r2SCAN+rVV10 run on adsorbate-free Cu(111), reaction Et* → CH2=CH2* + H* (ligand's decomposition on a metal; following C2H6 → Et* + H), 0.88 nm² supercell finished: ZPE contribution to the activation energy = -0.15 eV, ΔE_ZPE of the reaction = -0.10 eV
PBEsol run on polar Pca2₁ ZrO2 with cation-site Nb and anion-site N fractions of 3.12% and 1.56% respectively, fully relaxed, one Zr31NbO63N special quasirandom structure (SQS), single-domain, x_1 along the long axis and x_3 along P, with P referenced to fluorite (remark: not checked against measurements) finished: piezoelectric coefficient d33 = -2.2 pm/V, piezoelectric coefficient d31 = -2.8 pm/V, piezoelectric coefficient d32 = -3.2 pm/V, piezoelectric coefficient d15 = -3.6 pm/V, piezoelectric coefficient d24 = 10.1 pm/V, d33,f of a substrate-clamped film along the c axis = -4.19 pm/V
HISS + transition-state theory with a kT/h prefactor run on a Si dangling bond (backed by three N) near the interface of Si3N4 on the polar faces of GaN, 5.1 Å into the amorphous Si3N4 from interface 2, the N face, (000-1), of GaN against Si3N4, total charge 0, reaction: Si• + HF → Si-F + H (remark: one path at one site in one model; a higher saddle may be missing; more than one step, with one saddle converged; not checked against measurements) finished: common logarithm of the zero-point-corrected back-reaction rate in s⁻¹ at 125 °C = 3.1, common logarithm of the zero-point-corrected back-reaction rate in s⁻¹ at 400 °C = 7.4
PBEsol ΔSCF on r2SCAN+rVV10 geometries run on clean monoclinic HfO2(-111) surface, O atom (in HO2; bonded to O, and to 2 Hf of the surface) of reacted H2O2 (split into HO2 (on Hf) and H (on O)), coverage = 0.76/nm2 (remark: not checked against measurements; other products may be lower; less sure, as electrons probably drifted into a level that the hole pulls down) finished: O 1s XPS chemical shift vs. O bonded to both H and O in the free H2O2 molecule = -3.52 eV
HSE06 run on rutile GeO2, H at an interstitial site finished: nearest-neighbor H-O distance (charge state +1) = 1.00 angstrom
r2SCAN+rVV10 run on P21/c monoclinic phase of ZrO2 with La dopants at 18.8% of cation sites and charge-neutralizing O vacancies at 4.69% of sites, relaxed lattice parameters and positions (zero stress), one Zr26La6O61 SQS, no configurational averaging (remark: not checked against measurements) finished: Hill average of the bulk modulus, K_H = 149 GPa, Hill shear modulus, G_H = 70 GPa
r2SCAN run on amorphous InGaZnO4, In atom (bonded to 5 O; to 6 O without the defect; 2.37 Å from the defect) at an O vacancy (charge 0; the missing O was bonded to 1 In and 3 Ga; nearest metals Ga at 1.8 Å, Ga at 2.3 Å, Ga at 2.3 Å, In at 2.4 Å and Ga at 3.6 Å) (remark: not checked against measurements; a learned potential made the glass; it may ionize in a larger cell; with the core hole its sign may differ) finished: initial-state In 1s core-level shift (CLS) from the mean In binding energy in the defect-free film = 0.10 eV, initial-state ΔBE(In 1s) vs. the same atom without the defect = 0.16 eV
r2SCAN + spin-orbit coupling run on Bi5Cu4S10 (C2/m, no. 12), crystal structure from r²SCAN, cell edges b, c, a in order of increasing length finished: ρλ (constant λ, from direction-averaged σ) = 68.9 ×10⁻¹⁶ Ω m²
r2SCAN run on Ge, substitutional Co finished: N_unpaired (q = 0) = 1, N_unpaired (q = -1) = 2, μ_Co in the PAW sphere at defect charge state q = 0 = 1.20 Bohr magnetons, μ_Co in the PAW sphere at defect charge state q = -1 = 1.58 Bohr magnetons
rev-vdW-DF2 run on cyclo-CH2CH2CH2CH2CH adsorption structure on RhAl(110) with Al/Rh surface termination finished: net adsorbate charge (Bader partitioning of the electron density) = -0.22 e, change in work function due to adsorption of one adsorbate per 1.01 nm² = -0.51 eV, highest harmonic vibrational frequency of the adsorbate = 2992 cm^-1
RPBE//rev-vdW-DF2 run on elementary step AlH(CH3)2* → AlH(CH3)* + CH3* on NiAl(110) with mixed Al/Ni termination (remark: this method puts whole depositions too far uphill) finished: Δ_rE for separately adsorbed species = 0.39 eV
r2SCAN run on zinc-blende Si0.5Ge0.5, F at an interstitial site complexed with a Ge monovacancy, ordered alloy, lowest-energy configuration for each charge state (remark: the spin is unsure; not checked against measurements) finished: V_rel (q = -1, E_F = VBM) = -2.1 Å³, relaxation volume in charge state -1 with the Fermi level at the conduction band minimum = 0.7 Å³, lower bound over defect orientations of the formation energy change per unit tensile biaxial strain in the (001) plane, charge -1, Fermi level at VBM = 10 meV/%, largest (most positive) strain derivative of the formation energy among defect orientations, (001) biaxial tension, charge state -1, Fermi level at the valence band maximum = 16 meV/%, strain sensitivity of the defect formation energy under [110] uniaxial tensile stress, signed minimum over orientations (q = -1, Fermi level at VBM) = -30 meV/%, strain coefficient of the formation energy (tension positive) for uniaxial loading along [110] with free lateral relaxation, most positive over orientations, charge -1, Fermi level at E_V = 42 meV/%
rev-vdW-DF2 run on CH2CHCH2(ads) on CoAl(110), mixed Al–Co termination, supercell area of 0.91 nm² (remark: not checked against measurements) finished: average formation energy per adsorbate at a coverage of 1.1 nm⁻², relative to gas-phase CH4 and H2 = 1.96 eV, average formation energy per adsorbate at a coverage of 2.2 nm⁻², relative to gas-phase CH4 and H2 = 1.95 eV, average formation energy per adsorbate at a coverage of 3.3 nm⁻², relative to gas-phase CH4 and H2 = 2.01 eV, average formation energy per adsorbate at a coverage of 4.4 nm⁻², relative to gas-phase CH4 and H2 = 2.05 eV, average formation energy per adsorbate at a coverage of 6.6 nm⁻², relative to gas-phase CH4 and H2 = 3.02 eV
CCSD(T)//ωB97X-D3(BJ) run on formation of the SbCl(NCO)⁺/Cl⁻ ion pair in electron collisions with free SbCl2(NCO) molecules (remark: not checked against measurements) finished: thermochemical reaction threshold ΔE(0 K) = 7.97 eV
ωB97M-V//PBE0-D3(BJ) run on the gas-phase reaction CH3N(CH3)CH2CHNCH3 → HN(CH3)2 + CH3NCCH2 (remark: not checked against measurements) finished: enthalpy of reaction at 298 K = 94.8 kJ/mol
r2SCAN+rVV10 run on bare β-Si3N4(0001), etch step *NH + HBr(g) → Br (on 1 Si) + *NH-H (HBr splitting its H-Br bond; once the site has reacted with 1 HBr), 1.50 nm² cell (remark: not checked against measurements; the surface is metastable, as it has a lower form) finished: forward barrier from the adsorbed state = 0.08 eV, E(TS) − E(separated reactants) = -0.79 eV, reverse activation barrier = 1.21 eV
ωB97M-V//ωB97X-D3(BJ) run on gaseous MgH(iPr), name: hydrido(isopropyl)magnesium finished: weight of Mg-centered 3s orbitals in the relaxed anion's excess-electron orbital = 36 %, weight of H-centered 1s orbitals in the relaxed anion's excess-electron orbital = 11 %, weight of C-centered 2p orbitals in the relaxed anion's excess-electron orbital = 6 %, weight of the relaxed anion's excess-electron orbital outside the span of the occupied free-atom shells = 45 %, RMS orbital radius of the additional electron in the relaxed negative ion = 2.9 angstrom
r2SCAN run on Al2La (Fd-3m, no. 227), Al monovacancy (remark: this method missed its lab check on diffusion in compounds) finished: effective E_f of the defect in stoichiometric material at 300 °C = 1.38 eV
HSE06 run on h-BN (P63/mmc), Ru on B's site (remark: a charge may not be stable) finished: lowest stable defect charge state = -3 e
r2SCAN+rVV10 run on amorphous Ta2O5 with 4.7 OH per nm², reaction O-H* + Ti(OiPr)4 → O-Ti(OiPr)3* + iPrOH (first ligand exchange), 1.27 nm² cell (remark: not checked against measurements; one patch of a glass that a learned potential made) finished: reactant adsorption energy (negative if bound) = -2.32 eV, overall reaction energy, from separated reactants to separated products = -1.08 eV, reaction energy at the most stable site found, from separated reactants to separated products = -1.66 eV, reaction energy to the adsorbed product state, referenced to the separated reactants, before desorption = -2.05 eV, ΔE_des of the gaseous product = 0.98 eV
B3LYP-D4/C-PCM with no outer waters run on aqueous [ReO3(HO2)(H2O2)(H2O)] complex, distorted octahedral, singlet, ligand bound by 1 O and 1 OH, protonated at O ×2 and coordinated O; ligand, in any protonation state: peroxide finished: Re–ligand bond length (O donor) = 2.015 angstrom, bond length from Re to the ligand's OH = 2.461 Å, shortest bond length from Re to oxo = 1.712 Å, longest bond length from Re to oxo = 1.725 Å, length of the Re–O(aqua) bond = 2.275 angstrom
rev-vdW-DF2 run on SiH3SiH2SiH2 on Si-terminated C54 TiSi2(111) with a preadsorbed chlorine density of 10.3 × 10¹⁴ atoms/cm², supercell area of 1.36 nm² (remark: this method missed its lab check on clean surfaces; the surface itself rearranges; the layer rearranges into a lower form than its reference; the layer has a lower arrangement that the search missed; may include a further rebuilding of the surface) finished: formation energy ΔE_f with respect to gaseous SiH4 and H2 = 0.28 eV, coverage-induced change in adsorption energy from the clean surface (positive if weaker) = 1.07 eV
LAK on r2SCAN geometries run on non-crystalline In-Zn oxide of metal composition In:Zn = 1:5, O atom (neighbours In at 2.11 Å (which has 4 O), Zn at 2.12 Å (5 O), In at 2.16 Å (6 O), Zn at 2.19 Å (4 O); 2.54 Å from the defect) at an O vacancy (charge +1; the missing O was bonded to 3 In; nearest metals In at 1.9 Å, In at 2.2 Å, In at 2.9 Å, Zn at 3.1 Å and Zn at 3.2 Å) (remark: a learned potential made the glass; it may ionize in a larger cell; this form is never the stable one in HSE06) finished: atomic s spin population ρ_s in the PAW sphere = 0.006 electrons, p spin population ρ_p inside the atom's PAW sphere = 0.065 electrons
rev-vdW-DF2//r2SCAN+rVV10 run on geminal-silanol-terminated α-quartz SiO2(0001) (9.7 OH nm⁻²), etch step (*O)SiF3 + HCl(g) + H2O(g) → *OH + H2O(g) + SiClF3(g) (HCl breaking the last Si-O back bond, with H2O as the proton's relay; once the site has reacted with 1 HF), cell area 1.44 nm² (remark: r2SCAN+rVV10 missed its lab check on barriers) finished: E(TS) − E(separated reactants) = 0.30 eV, ΔE‡_rev (adsorbed products → TS) = 1.00 eV